DFT results

Cr at the Hf position (Cr_{Hf}) in hafnium zirconium oxide HfZrO₄ in Pc (polar orthorhombic phase, Hf and Zr in alternate (001) planes, charge +1, spin 1/2, about C1 symmetry, nucleus: Hf with 7 O at 2.09 to 2.26 Å, 3.55 Å from the atom with the most spin) was studied in PBEsol on HSE06 geometries (remark: may be spin-contaminated), where its net spin within the atom's Voronoi cell equals 0.004 electrons. Al on Hf's site next to interstitial Cu in monoclinic HfO2 in P21/c (charge -1, spin 1/2, about C1 symmetry, nucleus: Hf with 7 O at 2.07 to 2.26 Å and 1 Cu at 2.71 Å, 2.71 Å from the atom with the most spin) was studied in HSE06 (remark: this charge is never the stable one), where its net spin within the atom's Voronoi cell equals 0.119 electrons, its l = 0 projected spin population in the atom's PAW sphere equals 0.001 electrons, its net p-electron spin within the atom's projector augmented-wave sphere equals 0.002 electrons and its d-projected spin magnetization within the atom's PAW sphere equals 0.099 electrons. Within DD-PBE0 on HSE06 geometries, the Ge-B pair (Ge_{Si}–B_{C}) in 4H-SiC in P6₃mc (4H polytype, charge +1, spin 1, on the hexagonal site of Si and the quasi-cubic site of C, about C1 symmetry, nucleus: Si with 3 C at 1.87 to 1.88 Å and 1 B at 2.00 Å, 2.0 Å from the atom with the most spin) (remark: the ground state is unsure) is found to have a net spin within the atom's Voronoi cell of 0.073 electrons. The Y-F pair (Y_{Zr}–F_{O}) in m-ZrO₂ (charge -1, spin 1/2, on the O site with 3 Zr at a mean 2.09 Å, about C1 symmetry, nucleus: Zr with 7 O at 2.06 to 2.25 Å, 3.4 Å from the atom with the most spin) was studied in HSE06, where its net spin within the atom's Voronoi cell equals 0.033 electrons, its l = 0 projected spin population in the atom's PAW sphere equals 0.003 electrons and its d-projected spin magnetization within the atom's PAW sphere equals 0.026 electrons. Within PBEsol on HSE06 geometries, Ti on La's site in hexagonal La2O3 in P-3m1 (charge +2, spin 1/2, about Cs symmetry, nucleus: La with 7 O at 2.35 to 2.83 Å, 4.98 Å from the atom with the most spin, mean of 2 alike) is found to have a net spin within the atom's Voronoi cell of 0.001 electrons. Within HSE06, Sc at the Sn position (Sc_{Sn}) in rutile SnO₂ in P4₂/mnm (charge +1, spin 1, about C2v symmetry, nucleus: Sn with 6 O at 2.04 to 2.09 Å, 4.81 Å from the atom with the most spin, mean of 4 alike) is found to have a net spin within the atom's Voronoi cell of 0.000 electrons. Within HSE06, substitutional Ru (Ru_{Ge}) in diamond-cubic Ge (at the measured lattice, charge -1, spin 1/2, about C3v symmetry, nucleus: Ge with 4 Ge at 2.45 Å, 6.23 Å from the atom with the most spin, mean of 3 alike) (remark: sensitive to the k-mesh) is found to have a net spin within the atom's Voronoi cell of 0.022 electrons, a l = 0 projected spin population in the atom's PAW sphere of 0.005 electrons and a net p-electron spin within the atom's projector augmented-wave sphere of 0.008 electrons. Within r²SCAN on HSE06 geometries, S on C's site next to interstitial H in C in Fd-3m (charge 0, spin 1/2, about Cs symmetry, nucleus: C with 4 C at 1.53 to 1.56 Å, 3.06 Å from the atom with the most spin, mean of 2 alike) is found to have a net spin within the atom's Voronoi cell of 0.009 electrons.